Computed values

| formula | symmetry | method | result | measured |
|---|---|---|---|---|
| LaSnO | P4/nmm | r²SCAN | crystal density 6.19 g cm⁻³; energy relative to the most stable decomposition products 42 meV/atom; cohesion energy 5.66 eV atom⁻¹; total DOS at the Fermi energy 0.24 per eV per atom | - |
| MoTe7S8O32 | P1 | r²SCAN | crystal density 4.09 g cm⁻³; energy relative to the most stable decomposition products 117 meV/atom; cohesion energy 3.93 eV atom⁻¹ | - |
| ScZr4Te2Se6 | C2/m, no. 12 | r²SCAN | crystal density 5.65 g cm⁻³; energy relative to the most stable decomposition products 29 meV/atom; cohesion energy 5.09 eV atom⁻¹; total DOS at the Fermi energy 0.40 per eV per atom | - |
| Sc2AlN | C2/c, no. 15 | r²SCAN | crystal density 3.37 g cm⁻³; energy relative to the most stable decomposition products 116 meV/atom; cohesion energy 5.35 eV atom⁻¹; total DOS at the Fermi energy 0.33 per eV per atom | - |
| CNSOF5 | Pnma | r2SCAN+rVV10 | crystal density 2.44 g cm⁻³; energy relative to the most stable decomposition products 415 meV/atom; cohesion energy 3.73 eV atom⁻¹ | - |
| TaNbO4 | C2/m, no. 12 | r²SCAN | crystal density 8.07 g cm⁻³; energy relative to the most stable decomposition products 13 meV/atom; cohesion energy 7.16 eV atom⁻¹ | - |
| MnFeAl | P4/nmm, no. 129 | r²SCAN | crystal density 5.70 g cm⁻³; energy relative to the most stable decomposition products 45 meV/atom; cohesion energy 4.02 eV atom⁻¹; total DOS at the Fermi energy 0.51 per eV per atom | - |
| orthorhombic BiSbSe3 | Pnma, no. 62 | r2SCAN+rVV10 | crystal density 6.73 g cm⁻³; energy relative to the most stable decomposition products 5 meV/atom; cohesion energy 3.05 eV atom⁻¹ | - |
| Cr3Si-type trimolybdenum silicide | - | r²SCAN | crystal density 9.00 g cm⁻³; energy relative to the most stable decomposition products -63 meV/atom; cohesion energy 5.72 eV atom⁻¹; total DOS at the Fermi energy 0.44 per eV per atom | density = 8.97 g/cm³ (cubic, theoretical density) |
| Al2Ge2O7 | P-31m, no. 162 | r²SCAN | crystal density 3.82 g cm⁻³; energy relative to the most stable decomposition products 25 meV/atom; cohesion energy 5.62 eV atom⁻¹ | - |
| Ta4SiC2 | P6_3/mmc, no. 194 | r²SCAN | crystal density 13.44 g cm⁻³; energy relative to the most stable decomposition products 79 meV/atom; cohesion energy 8.01 eV atom⁻¹; total DOS at the Fermi energy 0.38 per eV per atom | - |
| Sr4CoTaO8 | Cmmm | r²SCAN | crystal density 6.35 g cm⁻³; energy relative to the most stable decomposition products -29 meV/atom; cohesion energy 5.94 eV atom⁻¹ | - |
| HfTeS | P3m1, no. 156 | r2SCAN+rVV10 | crystal density 7.05 g cm⁻³; energy relative to the most stable decomposition products 20 meV/atom; cohesion energy 5.46 eV atom⁻¹; total DOS at the Fermi energy 0.04 per eV per atom | - |
| MgZn3Sb3 | R-3 | r2SCAN+rVV10 | crystal density 5.82 g cm⁻³; energy relative to the most stable decomposition products 45 meV/atom; cohesion energy 2.29 eV atom⁻¹; total DOS at the Fermi energy 0.28 per eV per atom | - |
| TaPd8 | I4/mmm, no. 139 | OFR2 | crystal density 12.88 g cm⁻³; total DOS at the Fermi energy 0.69 per eV per atom | - |
| Ni5RhIn3PbSn2 | Pmm2, no. 25 | r²SCAN | crystal density 9.26 g cm⁻³; energy relative to the most stable decomposition products 56 meV/atom; cohesion energy 3.94 eV atom⁻¹; total DOS at the Fermi energy 0.55 per eV per atom | - |